First-principles data

[TASK] Ga substituting for Hf near the a-HfO₂/a-In₃GaZn₂O₈ interface, distance to interface 2 = 5.8 Å, in a-HfO₂, O coordination number 6 (remark: one site in one model; a metastable level in HSE06; involves a charge at which the stack's own anions bond to each other; the same calculation in HSE06 missed its lab check): (+1/0) charge transition level above the VBM of amorphous In₃GaZn₂O₈ = 0.63 eV